First-principles data

Q: What does PBEsol+D3(BJ) give for a neutral vacancy on the As sublattice (next to 4 Al) in In$_2$Al$_3$As$_5$ in #8 (supercell size: 30 atoms, reference: pure elements) (remark: doubtful: it includes the strain energy of another functional's geometry)?
A: The formation energy is 4.24 eV.

Q: What does LDA give for Zr3Si2 in P4/mbm (remark: doubtful: it includes the strain energy of another functional's geometry)?
A: The formation energy is -0.95 eV/atom.
Measurements on it find a formation enthalpy of -92 kcal/mol (tetragonal).